perovskite SrZrO3 with 1 Mg for Sr in 8 formula units, stress-free, space group Pm, pseudocubic axes a ≤ b ≤ c, single domain at 0 K and fixed strain | DFT-PBEsol (remark: the same calculation in r2SCAN+rVV10 missed its lab check; the cell is polar, so this may be a frozen ferroelectric's response) | mean static permittivity: 32.7 | static permittivity along a: 33.1 | static permittivity along b: 33.9 | static permittivity along c: 31.3
P42/nmc tetragonal Hf0.5Zr0.5O2, Pr on 6.25% of cation sites, compensating O vacancies on 1.56% of O sites, stress-free, one quasi-random Hf15Zr15Pr2O63 cell | r2SCAN+rVV10 (remark: not checked against measurements; the tetragonal cell is distorted, and is tetragonal only on average) | mean optical permittivity: 4.88